DFT results

formula & symmetry & theory & result \\
\hline
ZrPdZn & Cmcm & r2SCAN & elastic constant C$_{44}$ 34.1 GPa; elastic constant C$_{55}$ 71.2 GPa; elastic constant C$_{66}$ 62.4 GPa \\
Ni$_3$Pt$_2$B$_2$ & C2/m & r2SCAN & elastic constant C$_{11}$ 367 GPa; elastic constant C$_{12}$ 255 GPa; elastic constant C$_{13}$ 197 GPa; elastic constant C$_{22}$ 312 GPa; elastic constant C$_{23}$ 226 GPa; elastic constant C$_{33}$ 273 GPa \\
Ag$_2$GeSiTe$_4$ & Fmm2 & r2SCAN+rVV10 & elastic constant C$_{11}$ 56.7 GPa; elastic constant C$_{12}$ 24.3 GPa; elastic constant C$_{13}$ 26.7 GPa; elastic constant C$_{22}$ 117 GPa; elastic constant C$_{23}$ 36.0 GPa; elastic constant C$_{33}$ 43.6 GPa \\
BaIrGa$_6$ & P4/mmm & r2SCAN & elastic constant C$_{11}$ 136 GPa; elastic constant C$_{12}$ 43.0 GPa; elastic constant C$_{13}$ 56.5 GPa; elastic constant C$_{33}$ 125 GPa; elastic constant C$_{44}$ 35.7 GPa; elastic constant C$_{66}$ 35.7 GPa \\
WMn4Al & F-43m & r2SCAN & elastic constant C$_{11}$ 281 GPa; elastic constant C$_{12}$ 103 GPa; elastic constant C$_{44}$ 105 GPa \\
C$_2$H$_4$F$_2$O$_6$Pb$_2$S$_2$ & C2/c & r2SCAN+rVV10 & elastic constant C$_{46}$ 1.7 GPa \\
Sr$_9$Sb$_3$N$_2$ & P-3m1 & r2SCAN+rVV10 & elastic constant C$_{11}$ 81.2 GPa; elastic constant C$_{12}$ 21.3 GPa; elastic constant C$_{13}$ 17.9 GPa; elastic constant C$_{33}$ 83.3 GPa; elastic constant C$_{44}$ 25.6 GPa; elastic constant C$_{14}$ -4.9 GPa \\
Ti$_4$Co$_2$In$_5$ & P2/m & r2SCAN & elastic constant C$_{46}$ 3.1 GPa \\
Y$_6$NiSe$_3$S$_2$ & C2/m & r2SCAN & elastic constant C$_{11}$ 137 GPa; elastic constant C$_{12}$ 37.1 GPa; elastic constant C$_{13}$ 48.0 GPa; elastic constant C$_{22}$ 137 GPa; elastic constant C$_{23}$ 47.5 GPa; elastic constant C$_{33}$ 124 GPa \\
RhPt$_3$B$_2$ & Pm & r2SCAN & elastic constant C$_{46}$ -1.0 GPa \\
DyPd2In & Fm-3m & r2SCAN & elastic constant C$_{11}$ 153 GPa; elastic constant C$_{12}$ 98.1 GPa; elastic constant C$_{44}$ 41.4 GPa \\
RuRhIn$_2$ & Fm-3m & r2SCAN & elastic constant C$_{11}$ 271 GPa; elastic constant C$_{12}$ 132 GPa; elastic constant C$_{44}$ 101 GPa \\
LaYRu$_2$Sn$_2$ & Cm & r2SCAN & elastic constant C$_{11}$ 110 GPa; elastic constant C$_{12}$ 56.6 GPa; elastic constant C$_{13}$ 51.8 GPa; elastic constant C$_{22}$ 141 GPa; elastic constant C$_{23}$ 43.5 GPa; elastic constant C$_{33}$ 147 GPa \\
Ba$_3$Lu$_2$O$_7$ & I4/mmm & r2SCAN & elastic constant C$_{11}$ 199 GPa; elastic constant C$_{12}$ 52.0 GPa; elastic constant C$_{13}$ 55.9 GPa; elastic constant C$_{33}$ 196 GPa; elastic constant C$_{44}$ 44.8 GPa; elastic constant C$_{66}$ 53.0 GPa \\
Cu$_3$NiO(PO$_4$)$_2$ & P2$_1$/c & r2SCAN+U & elastic constant C$_{11}$ 261 GPa; elastic constant C$_{12}$ 75.5 GPa; elastic constant C$_{13}$ 89.3 GPa; elastic constant C$_{22}$ 182 GPa; elastic constant C$_{23}$ 84.2 GPa; elastic constant C$_{33}$ 194 GPa \\
BaHBr & P4/nmm & r2SCAN+rVV10 & elastic constant C$_{11}$ 63.2 GPa; elastic constant C$_{12}$ 22.9 GPa; elastic constant C$_{13}$ 25.1 GPa; elastic constant C$_{33}$ 43.2 GPa; elastic constant C$_{44}$ 19.7 GPa; elastic constant C$_{66}$ 25.3 GPa \\